Computed values

crystal & symmetry & system & functional & remark & result \\
\hline
C3H3BrN2O3 & P21/m & +1% biaxial strain in (001), no Poisson relaxation & HSE06+D3 & - & calculated E_g^dir 4.345 eV; energy difference ΔE with respect to the unstrained lattice -0.192 meV atom⁻¹; ⟨σ_∥⟩ (tension positive) 0.188 GPa \\
C2H2N4O12 & P21/c & ε_biax = -2.4% in the (010) plane & HSE06+D3(BJ) & - & calculated E_g^dir 5.879 eV; hole effective mass m_h* harmonically averaged over directions 2.951 m₀ \\
Hg3ZnSTe3 & R3m & sheared by +5.4% between the [11-20] and [0001] axes & r2SCANh & doubtful: the cell may not be fully relaxed & calculated E_g^dir 0.583 eV \\
AlNF & C2/m & at the lattice parameters of InNF & sX-LDA & doubtful: it relaxed to a cell whose proportions differ from the given one's by over 8% & calculated E_g^dir 1.724 eV; hole effective mass m_h* harmonically averaged over directions 1.247 m₀ \\
ZrS2 & P63mc & ε_biax = +0.5% in the (0001) plane & DSH & - & calculated E_g^dir 2.730 eV \\
GeBi4STe6 & P-3m1 & - & DFT-HSE06 & - & calculated E_g^dir 0.769 eV \\
Ba2Bi2O7 & C2/m & -3.6% biaxial strain in (010), no Poisson relaxation & GW (G0W0@r2SCAN) & - & calculated E_g^dir 3.342 eV \\
Ag4In4S6TeSe & P1 & - & SCAN0 & - & calculated E_g^dir 2.155 eV \\